otherwise H-passivated Si(001)-2×1 surface, reaction Si3H8(g) → Si3H7* + H* (dissociative adsorption) at neighbouring atoms of two dimers in one row (bare Si and bare Si), 2.36 nm² supercell by r²SCAN+rVV10 (remark: not checked against measurements) → pre-reaction adsorption energy, negative when bound -0.57 eV, reaction energy relative to the separated reactants -2.68 eV
MoI₄* → MoI₃* + I* on H-precovered, Si-terminated tetragonal MoSi₂(112) (7.3 H/nm²), supercell area of 1.24 nm² by harmonic transition-state theory on RPBE//rev-vdW-DF2 (remark: the surface itself rearranges; the layer rearranges into a higher form than its reference, and a lower one may exist; may be too fast, as any rise to the separated fragments isn't counted) → log10(sr) at 300 °C, with sr the reactive sticking coefficient without blocking by the layer -8.7
silicon vacancy near the interface between SiO₂ and Si(001) in model 3, 4.9 Å from interface 1 into the Si, bonded to 4 Si atoms by TASK (remark: one site in one model; one charge is only metastable; a nearby site is lower; a lower state of another sort isn't counted; a broken-symmetry spin state; the same calculation in HSE06 missed its lab check) → thermodynamic charge-state transition energy (+1/0) from the top of the silicon valence band -0.07 eV
a shorted capacitor of tetragonal (P4mm) PbTiO3 (001) between Ru-ended RuAl(001) electrodes, 16 cation planes thick, ending in TiO2 below and PbO above, CsCl-type RuAl strained to fit the film, abrupt single-domain model by TASK on r²SCAN+rVV10 geometries (remark: not checked against measurements; the electrode is strained by up to 8.0%; carriers spilled into the film in r2SCAN+rVV10, so barriers and fields reflect a pinned band edge, not the interface) → difference in electron barrier height averaged over both contacts (upward minus downward polarisation) 0.71 eV
P in-diffusion at Al-terminated Al₃Ti(110), phosphorus at 1.4 atoms per nm², moving from its lowest energy minimum at depths up to 2.15 Å to its lowest at depths of 2.15 to 5 Å by BEEF-vdW on rescaled rev-vdW-DF2 geometries (remark: not checked against measurements; a host atom moved far off its site; metastable, as a structure with a displaced host atom lies over 1 eV lower; the saddle leads to a state with a displaced host atom; not the effective barrier, as the route passes a lower minimum that would trap the atom) → saddle-point energy relative to the initial site, ZPE not included 0.67 eV
clean (10-10) surface of GaN, surface Ga atom (bonded to 3 N, and to Cl of the adsorbate; 0.1 Å below the adsorbate-free surface's top heavy atom) beside reacted AlMe2Cl (split into CH3AlCl (on Ga and N) and CH3 (on Ga)), adsorption density 1.01 nm⁻² by r²SCAN ΔSCF on r²SCAN+rVV10 geometries (remark: its lab check passed, but had no case like this; its calibration, in a metal, may not carry over; other products may be lower) → Ga 2p3/2 binding energy (referenced to the vacuum level of the adsorbate-free surface, calibrated to one measured line) 1122.07 eV
Ir(111)-(2×2) with 0.25 ML of O in fcc sites, N atom (bonded to 2 C and Si; one of 2 alike) of intact adsorbed SiH2(NMe2)2, adsorption density 0.98 nm⁻² by PBEsol ΔSCF on r²SCAN+rVV10 geometries (remark: its lab check passed, but had no case like this; at best metastable, as a reacted form is lower) → N 1s binding energy (referenced to the Fermi level, calibrated to one measured line) 398.59 eV
Zn₂SiO₄ in non-crystalline form, reaction Si-O + CH3OH → Si-OCH3 + H-O of one molecule with one Si-O bond, first-order saddle point, one 1.62 Å bond chosen as representative, attacked Si (4 O), leaving O (1 Si, 2 Zn, at 120° and 141° to the bond) by r²SCAN+rVV10 (remark: a learned potential made the glass; other bonds change too; leaves out any barrier to the bond's final parting) → Si–O distance (attacked atom to leaving atom) 1.68 Å, interatomic distance from the attacked Si center to the O of the reacting molecule 2.66 Å, distance d(O–H) between the molecule's O and the H being transferred 1.44 Å, distance of the transferred hydrogen atom from the leaving oxygen atom 1.04 Å
bare monoclinic WO3(001), ordered monolayer of the carboxylic acid C7H5F9O2 (R-COOH → RCOO* + H*, R = 1H,1H,2H,2H-perfluorohexyl, H* on a surface anion), 1.84 molecules per nm², 1 per cell by rev-vdW-DF2 (remark: this kind of calculation missed its lab check; protons moved, so the layer isn't quite the equation's product) → film thickness from the topmost atom of the uncoated substrate to the topmost atom of the monolayer, ignoring hydrogen 5.1 Å
hydroxylated monoclinic HfO2(-111), with 2.3 terminal OH and 2.3 bridging OH per nm², reaction O-H* + SiMe3Cl → O-SiMe3* + HCl (first ligand exchange), 1.31 nm² cell by RPBE//r²SCAN+rVV10 (remark: r2SCAN+rVV10 missed its lab check on barriers; a lower path may exist; the saddle may be that of another motion) → energy barrier from a local minimum to a saddle point, largest along the path 0.98 eV
wurtzite AlN (P6₃mc), Hg atom occupying an Al lattice site, charge +1, spin 1, about Cs symmetry, nucleus: Al with 4 N at 1.88 to 1.90 Å, 1.9 Å from the atom with the most spin, mean of 2 alike by DD-PBE0 on HSE06 geometries (remark: the isotropic part lacks core polarization) → ²⁷Al isotropic hyperfine coupling constant -9.88 MHz, ²⁷Al anisotropic hyperfine constant b (A∥ = a + 2b) 0.37 MHz
the reactant complex of the gas-phase abstraction AlH(CH3)2 + F → Al(CH3)2 + HF, doublet by r²SCAN-D4//ωB97X-D3(BJ) (remark: not checked against measurements) → relative enthalpy ΔH at 298 K (isolated reactants taken as zero) -369.8 kJ mol⁻¹
cubic Y2O3 (Ia-3), Al on Y's site, on the Y site with 6 O neighbours at a mean 2.28 Å, net spin 1 μB at charge +1 and 0 μB at charge 0 by DFT (r2SCAN) (remark: the host also self-traps holes; such energies were too low in their lab check) → vertical optical ionization energy, hole to the valence band, initial charge state +1 1.22 eV
ZrSi₂ (Cmcm), one Ar atom captured by the Si monovacancy, of the inequivalent Si sites the lowest, Ar surrounded by 12 Si and 4 Zr, vacancy formation counted, gas-phase Ar as reference, pure silicon as reference for the removed Si by DFT (r2SCAN) (remark: not checked against measurements) → heat of solution without zero-point correction 5.38 eV, E_sol (with ZPE) 5.41 eV
the gas-phase reaction CH2CCHNCH2 → CH2CCH + CH2N by PBE0-D3(BJ) (remark: not checked against measurements) → molar reaction enthalpy at 298 K 270.8 kJ mol⁻¹, ΔrS at 298 K, 1 bar 175 J/(mol K)
amorphous In-Ga-Zn-O (In:Ga:Zn = 3:2:1), O atom (neighbours Ga at 1.80 Å (which has 4 O), Ga at 1.88 Å (5 O), Ga at 1.96 Å (6 O)), quenched, defect-free, sample ID 2, 1 eV broadening applied, energy calibrant: measured ZnO peak by r²SCAN with half a core hole (remark: not checked against measurements; a learned potential made the glass) → X-ray absorption cross-section σ at O K-edge peak 1 of 4 1.05 Mb, absolute height of the 2nd of 4 peaks in the oxygen K-edge absorption spectrum 1.41 Mb, maximum cross-section of the 3rd of 4 peaks in the O K-edge absorption spectrum 0.78 Mb, photoabsorption cross-section σ at O K-edge peak 4 of 4 0.50 Mb
CdS (F-43m), [100] tensile deformation with full transverse and shear relaxation by RPBE (remark: past the first instability in r2SCAN) → true stress at 40% elongation 17.2 GPa, true stress at 42.5% elongation 17.8 GPa, true stress at 45% elongation 18.3 GPa, true stress at 47.5% elongation 18.6 GPa, true stress at 50% elongation 18.8 GPa, true stress at 52.5% elongation 18.9 GPa
Si(001)/SiO₂/Hf₀.₅Zr₀.₅O₂ stack, O vacancy (charge 0; 2.3 Å into the amorphous SiO2 from the SiO2/Hf0.5Zr0.5O2 interface nearest the channel's lower face; nearest its centre are Si at 1.3 Å, Si at 1.6 Å and O at 2.3 Å) in a stack by PBEsol on HSE06 geometries (remark: atoms' shifts narrowly missed their lab check; one small model of the interface; includes a wider rearrangement of the stack) → defect-induced initial-state ΔEB(Si 2p) for one atom at a distance of 1.3 Å from the defect center -0.64 eV, defect-induced initial-state ΔEB(Si 2p) for one atom at a distance of 1.6 Å from the defect center -0.44 eV, initial-state contribution to the defect-induced O 1s binding-energy shift ΔEB of an individual atom 2.3 Å from the defect center (algebraically lower of 2 distinct shifts at that distance) -0.30 eV, defect-induced initial-state O 1s binding-energy shift for one atom 2.3 Å from the defect center (higher-valued of 2 site types at that distance) -0.01 eV, defect-induced initial-state ΔEB(O 1s) for one atom at a distance of 2.4 Å from the defect center 0.08 eV, defect-induced initial-state ΔEB(O 1s) for one atom at a distance of 2.7 Å from the defect center 0.00 eV
amorphous In-Ga-Zn-O (In:Ga:Zn = 1:3:2), Ga atom (bonded to 4 O; 2.99 Å from the defect) at interstitial H (charge -1; as a hydroxyl; nearest metals Ga at 2.4 Å, Zn at 2.5 Å, In at 2.6 Å, Zn at 2.8 Å and Zn at 2.8 Å) by DFT (r2SCAN) (remark: such values missed their lab check; a learned potential made the glass; metals trap two of the electrons, and in HSE06 such forms are almost never as stable as charge +1) → ⁷¹Ga quadrupole coupling constant (C_Q) 18.4 MHz, quadrupole asymmetry parameter η 0.45
bare α-quartz SiO2(0001), closed by siloxane bridges, etch step (*O)2SiF2 + H2O(g) → (*O)SiF2(OH) + *OH (H2O breaking the Si-O back bond; once the site has reacted with 2 HF), 1.44 nm² cell by rev-vdW-DF2//r²SCAN+rVV10 (remark: not checked against measurements) → binding energy of the reactant on the surface before reaction (negative if bound) -0.26 eV, reaction energy from the separated reactants to the product -0.14 eV, energy change of reaction from isolated reactants to product, best site found -0.32 eV
amorphous indium-gallium oxide (1:5 In:Ga), Ga atom (bonded to 4 O; 2.69 Å from the defect) at an O vacancy with two H 4.2 and 7.2 Å away (charge +2; as one H on metal and a hydroxyl; the missing O was bonded to 3 Ga; the metals nearest to the vacant site are Ga at 1.9 Å, Ga at 2.2 Å, Ga at 2.3 Å, Ga at 3.0 Å and Ga at 3.0 Å) by DFT (r2SCAN) (remark: such values missed their lab check; a learned potential made the glass) → ⁷¹Ga quadrupole coupling constant (C_Q) 10.9 MHz, quadrupole asymmetry parameter η 0.72
a parallel bilayer of GaSe sliding from AbbA BccB to AbbA CaaC stacking, under a vertical pressure of 4 GPa, sites lettered from the bottom, anions in capitals by r²SCAN+rVV10 (remark: not checked against measurements) → FK-model line energy of a shear stacking boundary 1.248 eV/nm, tensile DW energy (FK model) 2.026 eV/nm, tensile domain wall width (Frenkel-Kontorova model) 4.01 nm
α-AlF3(01-12) at its fivefold site, reaction Al* + 3 F* + 2 Htfac(g) → Al vacancy + AlF(tfac)2(g) + 2 HF(g) (tfac = trifluoroacetylacetonate) at a top Al atom (originally bonded to 5 F), 1.92 nm² cell by rev-vdW-DF2//r²SCAN+rVV10 (remark: r2SCAN+rVV10 missed its lab check on which materials etch) → overall energy of reaction per atom etched 3.94 eV
aqueous cleavage of the Si-N bond of SiCl(OH)2-NHSiH3 (a cluster model of nitride with leftover Cl) by H2F3⁻, 3 added explicit waters, c(etchant) = 1 mol/L, along the associative path by r²SCAN-D4/SMD//B3LYP-D4 (remark: this method missed its lab check) → Gibbs free energy of the product complex relative to the separated reactants at 25 °C -49.5 kJ mol⁻¹